First-principles data

- a-GaZnO (Ga:Zn = 2:1), Ga atom (neighbours O at 1.93, 1.97, 1.98, 2.02 and 2.19 Å; H at 1.67 Å; nearest metal Ga at 2.81 Å; 1.67 Å from the defect) at interstitial H (charge -1; as H on metal; nearest metals Ga at 1.7 Å, Zn at 1.8 Å, Ga at 2.2 Å, Zn at 3.0 Å and Ga at 3.1 Å): LAK on r²SCAN geometries (remark: such values missed their lab check; a learned potential made the glass; usually not the lowest form at this charge) ⁷¹Ga C_Q 14.3 MHz, η (EFG) 0.42
- a-GaZnO (Ga:Zn = 5:1), Ga atom (bonded to 4 O; 3.85 Å from the defect) at interstitial H (charge -1; as H on metal; nearest metals Ga at 1.6 Å, Zn at 1.9 Å, Ga at 3.0 Å, Ga at 3.2 Å and Ga at 3.2 Å): HSE06 on r²SCAN geometries (remark: such values missed their lab check; a learned potential made the glass; usually not the lowest form at this charge) ⁷¹Ga C_Q 16.4 MHz
- amorphous 2:3:1 indium-gallium-zinc oxide, Ga atom (neighbours O at 1.85, 1.87 and 1.88 Å; H at 1.55 Å; nearest metal Ga at 2.95 Å; 1.55 Å from the defect) at an O vacancy holding two H (charge 0; as two H on metals; the missing O was bonded to 1 In, 2 Ga and 1 Zn; nearest metals Ga at 2.0 Å, Ga at 2.2 Å, In at 2.3 Å, Zn at 2.8 Å and Ga at 3.4 Å): LAK on r²SCAN geometries (remark: such values missed their lab check; a learned potential made the glass) ⁷¹Ga C_Q -19.4 MHz, η (EFG) 0.74
- a-GaZnO (Ga:Zn = 1:1), Ga atom (bonded to 4 O at 1.83 to 1.92 Å), defect-free, quenched sample 4: HSE06 on r²SCAN geometries (remark: such values missed their lab check; a learned potential made the glass) ⁷¹Ga C_Q 13.7 MHz